First-principles data

Q: What does r²SCAN give for the 193Ir Mössbauer spectrum of orthorhombic Nb6Mo5Ir [Immm, No. 71]?
A: The δ(Ir) relative to metallic Ir is 1.42 mm/s.